Calculated properties

formula  theory  remark  result
anosovite-type Ta₃N₅(001) covered by cubic CaS(100)  r2SCAN+rVV10 with HSE06 band edges  -  valence band lineup (CaS measured from Ta₃N₅) -0.325 eV; conduction band lineup (CaS measured from Ta₃N₅) 0.836 eV
Pmc21 InGaN2(100) [wurtzite (11-20)] on Pm-3m KTaO3(100)  r2SCAN+rVV10 with HSE06 band edges  -  valence band lineup (InGaN₂ measured from KTaO₃) 2.02 eV; conduction band lineup (InGaN₂ measured from KTaO₃) 0.186 eV
cubic InSb(100) covered by L-Mg₂NF(001)  r2SCAN+rVV10 with HSE06 band edges  -  valence band lineup (Mg₂NF measured from InSb) -1.80 eV; conduction band lineup (Mg₂NF measured from InSb) 1.78 eV
cubic Si(100) covered by NaCl-type KH(100), lattice match 3  r2SCAN+rVV10 with HSE06 band edges  -  valence band lineup (KH measured from Si) -0.925 eV; conduction band lineup (KH measured from Si) 2.47 eV
P-3m1 SrMg2N2(10-11) on F-43m BeSe(110)  r2SCAN+rVV10 with HSE06 band edges  -  valence band lineup (SrMg₂N₂ measured from BeSe) 1.27 eV; conduction band lineup (SrMg₂N₂ measured from BeSe) 0.877 eV
Pmc21 AlInN2(110) [wurtzite (10-10)] on R-3m NaLuS2(0001), fit 2  r2SCAN+rVV10 with HSE06 band edges  -  valence band lineup (AlInN₂ measured from NaLuS₂) -0.495 eV; conduction band lineup (AlInN₂ measured from NaLuS₂) -1.23 eV
cubic BaSnO₃(100) covered by rhombohedral LiRhO₂(101̄4)  r2SCAN+rVV10 with HSE06 band edges  -  valence band lineup (LiRhO₂ measured from BaSnO₃) 1.64 eV; conduction band lineup (LiRhO₂ measured from BaSnO₃) 2.44 eV
orthorhombic perovskite YScO₃(110) covered by corundum-type Cr₂O₃(011̄2)  r2SCAN+rVV10 with HSE06 band edges  -  valence band lineup (Cr₂O₃ measured from YScO₃) 0.640 eV; conduction band lineup (Cr₂O₃ measured from YScO₃) -1.12 eV
P4/nmm LaOF(100) on P21/m In6S7(100), fit 2  r2SCAN+rVV10 with HSE06 band edges  -  valence band lineup (LaOF measured from In₆S₇) -2.34 eV; conduction band lineup (LaOF measured from In₆S₇) 3.35 eV
β-Zr₂N₂S(0001) covered by α-ZnAl₂S₄(111)  r2SCAN+rVV10 with HSE06 band edges  -  valence band lineup (ZnAl₂S₄ measured from Zr₂N₂S) -0.588 eV; conduction band lineup (ZnAl₂S₄ measured from Zr₂N₂S) 1.39 eV
rhombohedral RbTbS₂(0001) covered by rhombohedral MgAl₂Se₄(0001)  r2SCAN+rVV10 with HSE06 band edges  4f levels left out  valence band lineup (MgAl₂Se₄ measured from RbTbS₂) -1.44 eV; conduction band lineup (MgAl₂Se₄ measured from RbTbS₂) -2.61 eV
cubic SrZrO₃(100) covered by trigonal TiS₂(0001)  r2SCAN+rVV10 with HSE06 band edges  -  valence band lineup (TiS₂ measured from SrZrO₃) 0.467 eV; conduction band lineup (TiS₂ measured from SrZrO₃) -3.77 eV
tetragonal AlInP₂(112) [zincblende (110)] covered by tetragonal BaHI(001)  r2SCAN+rVV10 with HSE06 band edges  -  valence band lineup (BaHI measured from AlInP₂) -0.533 eV; conduction band lineup (BaHI measured from AlInP₂) 0.773 eV
tetragonal InGaP₂(100) [zincblende (110)] covered by tetragonal GeO₂(110)  r2SCAN+rVV10 with HSE06 band edges  -  valence band lineup (GeO₂ measured from InGaP₂) -2.07 eV; conduction band lineup (GeO₂ measured from InGaP₂) -0.0967 eV
R-3c Al2O3(11-23) on Fm-3m MgS(100)  r2SCAN+rVV10 with HSE06 band edges  -  valence band lineup (Al₂O₃ measured from MgS) -2.79 eV; conduction band lineup (Al₂O₃ measured from MgS) 1.57 eV
P-43m Cu3NbSe4(110) on Pm-3m SrTiO3(110), fit 2  r2SCAN+rVV10 with HSE06 band edges  -  valence band lineup (Cu₃NbSe₄ measured from SrTiO₃) 2.04 eV; conduction band lineup (Cu₃NbSe₄ measured from SrTiO₃) 0.848 eV
Fdd2 TiP2S6(110) on I41/a CaMoO4(112)  r2SCAN+rVV10 with HSE06 band edges  -  valence band lineup (TiP₂S₆ measured from CaMoO₄) 1.69 eV; conduction band lineup (TiP₂S₆ measured from CaMoO₄) -0.805 eV
cubic LaAlO₃(110) covered by cubic InSb(110)  r2SCAN+rVV10 with HSE06 band edges  -  valence band lineup (InSb measured from LaAlO₃) 3.18 eV; conduction band lineup (InSb measured from LaAlO₃) -1.60 eV
I-42d CdGeAs2(101) on F-43m CdSe(110)  r2SCAN+rVV10 with HSE06 band edges  -  valence band lineup (CdGeAs₂ measured from CdSe) 0.747 eV; conduction band lineup (CdGeAs₂ measured from CdSe) -0.190 eV
tetragonal Ba₂OTe(001) covered by trigonal InSiTe₃(0001)  r2SCAN+rVV10 with HSE06 band edges  -  valence band lineup (InSiTe₃ measured from Ba₂OTe) -0.410 eV; conduction band lineup (InSiTe₃ measured from Ba₂OTe) -1.95 eV
tetragonal AlInAs₂(100) [zincblende (110)] covered by cubic AlSb(100)  r2SCAN+rVV10 with HSE06 band edges  -  valence band lineup (AlSb measured from AlInAs₂) 0.598 eV; conduction band lineup (AlSb measured from AlInAs₂) 0.754 eV
P63mc CdS(10-10) on I4/mcm TlInTe2(110)  r2SCAN+rVV10 with HSE06 band edges  -  valence band lineup (CdS measured from TlInTe₂) -1.55 eV; conduction band lineup (CdS measured from TlInTe₂) -0.268 eV
cubic SrZrO₃(100) covered by cubic BaSe(100)  r2SCAN+rVV10 with HSE06 band edges  -  valence band lineup (BaSe measured from SrZrO₃) 1.38 eV; conduction band lineup (BaSe measured from SrZrO₃) -0.798 eV
tetragonal SnO₂(100) covered by cubic ZrOS(110)  r2SCAN+rVV10 with HSE06 band edges  -  valence band lineup (ZrOS measured from SnO₂) 1.97 eV; conduction band lineup (ZrOS measured from SnO₂) 2.60 eV
R-3 Zn2SiO4(21-31) on R-3m Sb2Te2Se(0001)  r2SCAN+rVV10 with HSE06 band edges  -  valence band lineup (Zn₂SiO₄ measured from Sb₂Te₂Se) -2.38 eV; conduction band lineup (Zn₂SiO₄ measured from Sb₂Te₂Se) 2.26 eV
orthorhombic KCuO₂(010) covered by B1 MgO(100)  r2SCAN+rVV10 with HSE06 band edges  -  valence band lineup (MgO measured from KCuO₂) -1.12 eV; conduction band lineup (MgO measured from KCuO₂) 2.63 eV
tetragonal AgLaOS(001) covered by B1 LiF(100), lattice match 2  r2SCAN+rVV10 with HSE06 band edges  -  valence band lineup (LiF measured from AgLaOS) -5.36 eV; conduction band lineup (LiF measured from AgLaOS) 4.09 eV
orthorhombic HfGeTe₄(010) covered by B3 BeTe(110), lattice match 2  r2SCAN+rVV10 with HSE06 band edges  -  valence band lineup (BeTe measured from HfGeTe₄) -0.749 eV; conduction band lineup (BeTe measured from HfGeTe₄) 0.983 eV
rhombohedral Al₂O₃(0001) covered by orthorhombic SrSi₆N₈(010)  r2SCAN+rVV10 with HSE06 band edges  -  valence band lineup (SrSi₆N₈ measured from Al₂O₃) 1.54 eV; conduction band lineup (SrSi₆N₈ measured from Al₂O₃) -2.21 eV
cubic BP(110) covered by cubic CaSe(100)  r2SCAN+rVV10 with HSE06 band edges  -  valence band lineup (CaSe measured from BP) 0.662 eV; conduction band lineup (CaSe measured from BP) 1.56 eV
rhombohedral B(112̄0) covered by cubic AlAs(110)  r2SCAN+rVV10 with HSE06 band edges  -  valence band lineup (AlAs measured from B) -1.19 eV; conduction band lineup (AlAs measured from B) -1.26 eV
orthorhombic KAuO₂(001) covered by hexagonal WS₂(0001)  r2SCAN+rVV10 with HSE06 band edges  -  valence band lineup (WS₂ measured from KAuO₂) 0.0766 eV; conduction band lineup (WS₂ measured from KAuO₂) -1.32 eV